r²SCAN+SOC gives positive charge carriers (holes) in orthorhombic La2TeO6 (lanthanum orthotellurate) [P2_12_12_1] (remark: The holes are so heavy that they may hop rather than move in bands, which the calculation assumes) a S (900 K, doping 1e+18 cm⁻³) of 833 μV K⁻¹, a S (900 K, doping 1e+19 cm⁻³) of 634 μV K⁻¹, a S (900 K, doping 1e+20 cm⁻³) of 436 μV K⁻¹ and a S (900 K, doping 1e+21 cm⁻³) of 237 μV K⁻¹.